Calculated properties

amorphous ternary oxide containing indium and zinc in a mole ratio of 5 to 1, In atom (bonded to 5 O; 3.94 Å from the defect) at interstitial H (charge -1; as a hydroxyl; nearest metals In at 2.6 Å, In at 2.7 Å, In at 2.8 Å, In at 2.9 Å and In at 2.9 Å) by LAK on r2SCAN geometries (remark: such values missed their lab check, which had only other elements; a learned potential made the glass; it may ionize in a larger cell; metals trap two of the electrons, and in HSE06 such forms are almost never as stable as charge +1; includes a lasting rearrangement of the glass) => C_Q (e²qQ/h) of ¹¹⁵In 97 MHz
stack of MoS2, MoS2 and WS2 (bottom to top) in AbA BcB CaC stacking, sites lettered from the bottom, anions in capitals, strained to a common lattice by r2SCAN+rVV10 (remark: not checked against measurements) => lattice constant 3.172 Å, ε_biax(MoS2 layer) 0.02 %, ε_biax(WS2 layer) -0.04 %, interlayer adhesion energy per interface 21.94 meV/Å^2, Δφ (electrostatic potential in vacuum, above minus below) -77.5 mV, vertical electric polarisation P_2D (upwards taken as positive) -0.686 pC/m
am-InGaZnO4, O atom (bonded to 3 In and 2 Ga; 3.25 Å from the defect) at an O vacancy holding one H (charge +1; as H on metal; the missing O was bonded to 2 In, 1 Ga and 1 Zn; nearest metals Ga at 2.0 Å, In at 2.3 Å, Zn at 2.3 Å, In at 2.4 Å and Zn at 3.3 Å) by LAK on r2SCAN geometries (remark: such values missed their lab check; a learned potential made the glass; the sign means little, as η is near 1) => C_Q (e²qQ/h) of ¹⁷O -2.76 MHz
a-InGaZnO (In:Ga:Zn = 1:3:2), O atom (bonded to 3 Ga; 3.69 Å from the defect) at an O vacancy holding one H (charge -1; as H on metal; the missing O was bonded to 2 In and 1 Ga; nearest metals In at 1.4 Å, In at 1.8 Å, Ga at 2.3 Å, Zn at 3.4 Å and Zn at 3.4 Å) by r2SCAN (remark: such values missed their lab check; a learned potential made the glass; metals trap two of the electrons, and in HSE06 such forms are almost never as stable as charge +1) => C_Q (e²qQ/h) of ¹⁷O 6.12 MHz, η (EFG) 0.30
gas-phase reaction ReO3Br → ReO3 + Br by CCSD(T)//PBE0-D3(BJ) => enthalpy of bond dissociation at 298 K 343.8 kJ mol⁻¹
TiN(100) (clean surface), reaction MoCl5 → MoCl4* + Cl* at a full inhibitor layer of butanal (bound by butanal → C4H7O* + ½ H2; 5.6 per nm²), less one molecule per cell,, 1.78 nm² cell, gas at 10 Pa by transition-state theory on rev-vdW-DF2//r2SCAN+rVV10 (remark: not checked against measurements; a product has no bond to the surface, and might desorb; from a constrained structure, not a true saddle; its electronic state is in doubt; the adsorbed precursor is ionized, so this holds only at about one per cell; the product can fall back, so it assumes a further step that takes 1 s; with estimated vibrations) => log10(net TOF / s⁻¹) at 250 °C, without competing reactions 0.4, log10(net TOF / s⁻¹) at 400 °C, without competing reactions -3.0, log10(net TOF / s⁻¹) at 550 °C, without competing reactions -5.1
vacuum-separated HfO2 (100) slab containing 6 cation layers and constructed from the monoclinic structure (space group P21/c), in-plane lattice relaxed, with areas as cut, bare by one-shot HSE06 on r2SCAN+rVV10 orbitals and geometries (remark: not checked against measurements) => E_surf (mean of both faces) 1.8 J m-2, total energy relative to the bulk m-phase (P21/c) 515.8 meV per cation
gaseous TeHF by PBE0-D3(BJ) => interatomic distance between the central tellurium atom and the hydrogen atom of the ligand 1.663 Å, interatomic distance between the central tellurium atom and the fluorine atom of the ligand 1.909 Å, q_IAO of the central Te 0.58 e, Bader partial charge on the Te centre 0.89 e
wurtzite GaN with Y on 16.7% of the cation sites, stress-free, one quasi-random Ga40Y8N48 cell by PBEsol (remark: not checked against measurements) => kt2 (electromechanical coupling) 5.5 %
aqueous cleavage of the Ga-O bond of Ga(OH)2(H2O)-OGa(OH)2(H2O) (a cluster model of Ga2O3) by oxalic acid, 3 further explicit waters, etchant at 1 mol/L, a path on which the metal first binds the new group by ωB97M-V/SMD//B3LYP-D4 (remark: this method missed its lab check; no saddle was found, so a constrained structure stands in for it; includes the metal's uptake of water; the metal may hold too few waters; forms with a further bridge, which can be much lower, were left out) => TS2 electronic energy referenced to the free reactants (Ga-O bond-forming step) -92.2 kJ mol⁻¹
bond-breaking step that turns adsorbed CH2OH into adsorbed CHOH plus hydrogen adatom on Al/Co-terminated CoAl(110) by harmonic transition-state theory on optB88-vdW//rev-vdW-DF2 (remark: the same calculation in rev-vdW-DF2 missed its lab check on barriers) => decadic logarithm of the forward rate coefficient in s⁻¹ at 200 °C 11.9, decadic logarithm of the forward rate coefficient in s⁻¹ at 300 °C 12.2, decadic logarithm of the forward rate coefficient in s⁻¹ at 400 °C 12.4, log10 of the reverse rate constant in s⁻¹ at 300 °C, per site at unit coverages 8.2
Ru [P63/mmc, hexagonal], in uniaxial strain normal to (10-10), lateral lattice held by PBEsol => true axial stress σt under 1.2% tensile strain 7.11 GPa, true axial stress σt under 3% tensile strain 16.5 GPa, true axial stress σt under 6% tensile strain 29.4 GPa, true axial stress σt under 9% tensile strain 38.8 GPa, true axial stress σt under 12% tensile strain 45.4 GPa
amorphous Ta2O5 with 4.7 OH per 100 Å² of surface, reaction O-H* + Ru(EtCp)2 → O-Ru(EtCp)* + EtCpH (Ru(EtCp)2 = bis(ethylcyclopentadienyl)ruthenium) at a full inhibitor layer of bis(dimethylamino)dimethylsilane (bound by SiMe2(NMe2)2 + H* → SiC4H12N* + C2H7N; 3.1 per nm²), less one molecule per cell,, 1.27 nm² cell, gas at 10 Pa by transition-state theory on r2SCAN+rVV10 (remark: not checked against measurements; no saddle was found; one patch of a glass that a learned potential made; the products lie above the transition state; the slab has a lower form; with estimated vibrations) => log10 γ (γ = reaction probability per collision) at 250 °C -18.9
V_O in a-Ga-Zn-O (Ga:Zn = 1:1), 162-atom sample no. 8 by DD-PBE0 + transition-state theory with r2SCAN prefactors (remark: a learned potential made the glass; not checked against measurements) => log10 D (cm²/s) at 100 °C, EF at the CBM, with trapping in charge state 0 -40.5, log10 D (cm²/s) at 200 °C, EF at the CBM, with trapping in charge state 0 -31.8, log10 D (cm²/s) at 300 °C, EF at the CBM, with trapping in charge state 0 -26.1, log10 D (cm²/s) at 400 °C, EF at the CBM, with trapping in charge state 0 -22.2
dissociation of adsorbed PF2O into adsorbed PF2 and O on Pt(111) by harmonic transition-state theory on RPBE//rev-vdW-DF2 => decadic logarithm of the forward rate coefficient in s⁻¹ at 200 °C -10.7, decadic logarithm of the forward rate coefficient in s⁻¹ at 300 °C -6.6, decadic logarithm of the forward rate coefficient in s⁻¹ at 400 °C -3.8, log10 of the reverse rate constant in s⁻¹ at 300 °C, per site at unit coverages 1.9
one Li atom on free-standing monolayer 1H-WS2 with O in place of one S of the upper face by HSE06+rVV10 on r2SCAN+rVV10 geometries (remark: not checked against measurements) => through-layer migration barrier for an atom landing on the upper face, relative to its landing site 5.23 eV, energy barrier for penetration through the sheet from below, measured from the landing site 4.84 eV
bare cobalt(0001), reaction MoO2Cl2 → MoO2Cl* + Cl* at a full inhibitor layer of ethanol (bound by EtOH → C2H5O* + ½ H2; 5.4 per nm²), 1.47 nm² cell, gas at 10 Pa by transition-state theory on rev-vdW-DF2//r2SCAN+rVV10 (remark: not checked against measurements; from a constrained structure, not a true saddle; the adsorbed precursor is ionized, so this holds only at about one per cell; the inhibitors move aside, over an unknown barrier; the top may be a constrained point on the way into the layer; with estimated vibrations) => log10[k(400 °C)/s⁻¹] for the adsorbed precursor state reacting 7.4
zinc-blende AlP [F-43m, cubic], F_P by DD-RSH-CAM => transition level ε(+2/0) measured from the VBM 1.27 eV, transition level ε(+2/0) measured down from the CBM 1.22 eV
perovskite-phase SrTiO3 with La occupying 1 of the Sr sites and Sc occupying 1 of the Ti sites in 8 formula units, one quasi-random cell, stress-free by HSE06 on r2SCAN+rVV10 geometries (remark: not checked against measurements) => energy of formation from the perovskites, 0.875 SrTiO3 + 0.125 LaScO3 25.5 meV per formula unit
TiSi [Pnma], free-standing 0.45 nm diameter [010] nanowire, 4 atoms per repeat, as Ti2Si2 by RPBE on rescaled r2SCAN geometries (remark: not checked against measurements) => energy per atom relative to the bulk crystal at 0 K 1.754 eV atom⁻¹, (E − E_bulk)/A at 0 K (A the nominal surface area) 2.12 J m-2
hydrogen transfer from adsorbed SiH2N(C(CH3)(NCH3))(CH3) to the Si-terminated (111) face of CoSi2 (forming SiHN(C(CH3)(NCH3))(CH3)* + H*) by optB88-vdW//rev-vdW-DF2 (remark: not checked against measurements) => ΔEr (each adsorbed species calculated separately) 0.07 eV
cubic diamond (C), Te_C, charge -1, 1 unpaired electron, Te relaxed off the site, no free-carrier scattering, 1e20 defects/cm³ by PBEsol (partly with r2SCAN force constants) + T-matrix and Boltzmann transport (remark: the same calculation in r2SCAN missed its lab check on dopants that give free carriers; leaves out scattering by the defect's spin or reorientation; from a small supercell, whose images affect the defect strongly) => κph at 300 K for a 20 nm phonon-boundary scattering length 54.6 W m⁻¹ K⁻¹, κph at 300 K for a 100 nm phonon-boundary scattering length 117 W m⁻¹ K⁻¹, κph at 300 K for a 1000 nm phonon-boundary scattering length 176 W m⁻¹ K⁻¹
vapor-phase ligand metathesis of MoO2Br2 with AlH(CH3)2 giving MoH(O)2Br and Al(CH3)2Br by ωB97X-D3(BJ) => interatomic distance R(Mo-H) of the newly created bond in the first product 1.70 Å, Mayer bond order of the first product's new molybdenum–hydrogen bond 0.93, Hirshfeld charge of Mo in the first product 0.83 e, r_Al–Br (new bond in product 2) 2.27 Å, second-product Mayer bond order for the newly created Al–Br bond 1.12, Hirshfeld charge at the Al center of the second product 0.55 e
surface step CCC* ⟶ C2* + C* on the silicon-terminated (112) facet of tetragonal MoSi2 by optB88-vdW//rev-vdW-DF2 (remark: not checked against measurements; the surface itself rearranges) => ΔEr (each adsorbed species calculated separately) 1.11 eV
amorphous ternary oxide containing indium and gallium in a mole ratio of 1 to 5, In atom (bonded to 6 O; 3.97 Å from the defect) at an O vacancy holding one H (charge +1; as H on metal; the missing O was bonded to 3 Ga; nearest metals Ga at 1.9 Å, Ga at 2.1 Å, Ga at 2.3 Å, In at 3.0 Å and Ga at 3.4 Å) by r2SCAN (remark: not checked against measurements; a learned potential made the glass; without the cell's charged background, about 0.2 eV higher per unit of positive charge; with the core hole its sign may differ) => initial-state indium 1s core-electron binding energy minus its mean value in the film without defects -0.57 eV, ΔEB(In 1s, initial state) with respect to the same site in the defect-free cell 0.01 eV
N(CH3)2(ads) on Mo(321), 1.11 nm² cell by rev-vdW-DF2 => E_f/adsorbate (mean) at 6.3 per nm², gas references CH4, NH3 and H2 1.01 eV
beta-Si3N4, Re_Si, net spin 2 μB at charge +1 and 1 μB at charge 0 by HISS (remark: this method missed its lab check) => transition level ε(+1/0) measured from the VBM 2.56 eV, transition level ε(+1/0) measured down from the CBM 4.07 eV
TiSi2 [Fddd, orthorhombic], iron diffusion by exchange with a vacancy, on Ti's site, paired with a vacancy of Ti, axes a < b < c by PBEsol on r2SCAN geometries => magnetic moment of Fe at the transition state 0.0 μB
bare Ru(0001) versus methylated amorphous SiO2 (a model of SiOCH), with 2.8 Si-CH3 and 1.4 OH per nm², initial uptake of (2,4-dimethylpentadienyl)(ethylcyclopentadienyl)ruthenium after the inhibitor 3-hexyne (100 Pa; a full layer wherever it stays), precursor at 10 Pa by transition-state theory on optB88-vdW//r2SCAN+rVV10 (no better than guessing on published processes) (remark: r2SCAN+rVV10 missed its lab check on sticking probabilities; first steps on ideal surfaces, not a film's selectivity; one patch of a glass that a learned potential made; the limits are for a further step that takes 1 s or no time; the slab may have a lower form; this approach missed its lab check on selectivity; uptake on Ru(0001) is rough; uptake on SiOCH may be too low) => lower limit of log10 of the uptake-rate ratio Ru(0001)/SiOCH at 150 °C -14.9, log10(uptake rate on Ru(0001) / uptake rate on SiOCH) at 150 °C, upper limit -13.4
amorphous ternary oxide containing gallium and zinc in a mole ratio of 5 to 1, O atom (bonded to 2 Ga and 1 Zn; 3.87 Å from the defect) at interstitial H (charge -1; as a hydroxyl; nearest metals Ga at 2.3 Å, Zn at 2.8 Å, Ga at 3.0 Å, Ga at 3.1 Å and Ga at 3.1 Å) by r2SCAN (remark: not checked against measurements; a learned potential made the glass; metals trap two of the electrons, and in HSE06 such forms are almost never as stable as charge +1; without the cell's charged background, about 0.2 eV higher per unit of positive charge; with the core hole its sign may differ) => initial-state oxygen 1s core-electron binding energy minus its mean value in the film without defects 0.29 eV, ΔEB(O 1s, initial state) with respect to the same site in the defect-free cell 0.04 eV
clean InAs(110), reaction Ga(CH3)3(g) → Ga(CH3)2* + CH3* (dissociative adsorption; Ga(CH3)2 goes to the As atom and CH3 to the In atom) at two bonded surface atoms (bare In and bare As), 1.57 nm² cell by transition-state theory on rev-vdW-DF2//r2SCAN+rVV10 (remark: r2SCAN+rVV10 missed its lab check on barriers) => log10 of the rate in s⁻¹ per unoccupied site for gas-phase reactant at 1 Torr crossing the barrier at 400 °C 1.7, log10 of the rate in s⁻¹ per unoccupied site for gas-phase reactant at 1 Torr crossing the barrier at 550 °C 1.4, log10 of the rate in s⁻¹ per unoccupied site for gas-phase reactant at 1 Torr crossing the barrier at 700 °C 1.2, log10 of the surface reaction rate constant in s⁻¹, starting from the adsorbed state, at 400 °C 9.2, log10 of the surface reaction rate constant in s⁻¹, starting from the adsorbed state, at 550 °C 9.8, log10 of the surface reaction rate constant in s⁻¹, starting from the adsorbed state, at 700 °C 10.3
vacancy-compensated Gd-doped ZrO2 in the antipolar Pbca structure, 6.25% Gd on cation sites, 1.56% V_O on O sites, clamped to the polar phase's (111) plane at -3% biaxial strain, in its own lowest orientation, one quasi-random Zr30Gd2O63 cell by r2SCAN+rVV10 => cell volume normalised by the number of cation sites 33.14 Å³, average in-plane normal stress, (σ1 + σ2)/2, tension positive -11.2 GPa